At the optB88-vdW//rev-vdW-DF2 level, MoO₂Cl₂(a) → MoO₂Cl(a) + Cl(a) on the Mo(110) surface with a preadsorbed oxygen density of 6.2 atoms/nm² (periodic surface cell of 1.12 square nanometres) (remark: the same calculation in rev-vdW-DF2 missed its lab check on clean surfaces' barriers; the layer rearranges into a higher form than its reference, and a lower one may exist; no saddle, and the path may rise further) shows an energy of the highest point on the proposed path relative to the gas-phase reactant of -3.78 eV.